Simulation summary

| Compound | System | Method | Remark | Result |
|---|---|---|---|---|
| CH2CHCC(a) → CHCHCC(a) + H(a) on RuAl(110)-Al/Ru | - | RPBE//rev-vdW-DF2 | not checked against measurements | reaction energy (each species adsorbed separately) -0.29 eV |
| fluorinated monoclinic HfO2(-111) with 18.3 F per nm², after 4.6 exchanges per nm² of O for 2 F | one impact of a neutral 25 eV Ar atom, incident along the normal, on a line that passes 0.85 Å from F 2.1 Å below the top and 1.61 Å from Hf 2.9 Å below the top, slab at 0 K, depths below the host's highest atom, negative above it | r2SCAN molecular dynamics | one trajectory, not a mean | depth of the projectile (at 34.7 fs) 1.04 Å; depth of the projectile (at 39 fs) 1.35 Å; depth of the projectile (at 62.5 fs) 2.26 Å; depth of the projectile (at 110.1 fs) 2.35 Å; depth of the projectile (at 181.9 fs) 0.66 Å; depth of the projectile (at 223.9 fs) -0.55 Å |
| amorphous phase of In-Ga-Zn-O with 1:2:1 cation stoichiometry | O atom (neighbours Ga at 1.86 Å (which has 4 O), Zn at 1.96 Å (4 O), Ga at 2.02 Å (5 O), In at 2.46 Å (5 O); 2.75 Å from the defect) at an O vacancy holding one H (charge -1; as H on metal; the missing O was bonded to 1 In and 2 Ga; nearest metals Ga at 1.9 Å, In at 2.0 Å, Ga at 2.5 Å, Zn at 2.7 Å and In at 3.1 Å) | LAK on r2SCAN geometries | such values missed their lab check; a learned potential made the glass; metals trap two of the electrons, and in HSE06 such forms are almost never as stable as charge +1; includes a lasting rearrangement of the glass | quadrupole coupling C_Q of ¹⁷O 2.42 MHz; field-gradient asymmetry η 0.63 |
| gaseous ZnMe(SiCl3) | name: methyl(trichlorosilyl)zinc | binary-encounter-Bethe (BEB) theory on G0W0 levels//ωB97X-D3(BJ) | this method missed its lab check | peak total electron-impact ionization cross section 19.2 Å² |
| amorphous Al3O3N | one Kr atom, at one cell's lowest site, centred 2.48 Å from the nearest atom of the undisturbed glass, closest contact Kr to O 2.75 Å, at rest | r2SCAN+rVV10 | a learned potential made the glass | harmonic wavenumber of the guest with the glass held still (highest mode) 190 cm-1; harmonic wavenumber of the guest with the glass held still (2nd highest mode) 140 cm-1; harmonic wavenumber of the guest with the glass held still (3rd highest mode) 80 cm-1 |
| bare InN(000-1)-2×2 surface with In adatoms | reaction In(CH3)3(g) → In(CH3)2* + CH3* (dissociative adsorption; In(CH3)2 goes to the N rest atom and CH3 to the In adatom) at an adatom and the nearest rest atom (bare In and bare N), 1.30 nm² cell | r2SCAN+rVV10 | this method missed its lab check on barriers; no saddle was found | activation barrier (from the start of the path) 0.00 eV |
| a 3-atom Re cluster on monolayer WS2 | lowest form found, unreacted with the surface | rev-vdW-DF2 | the same calculation in r2SCAN+rVV10 missed its lab check; rests on an intact structure that is metastable against reacting with the surface | energy per atom relative to the bulk metal 4.16 eV; binding energy per atom against free atoms (positive if bound) 3.93 eV |
| O interstitial near the amorphous HfO2/amorphous InGa3Zn2O8 interface | 2.5 Å into the amorphous HfO2 from interface 1, bonded to 2 Hf + 1 O at charge +2, bonded to 3 Hf + 1 Zn at charge -2 | HSE06 hybrid DFT | one site in one model; the defect moves or rebonds away from this site; this method missed its lab check | isotropic O-17 hyperfine coupling of the atom with the most spin (charge state +1) -45.3 MHz |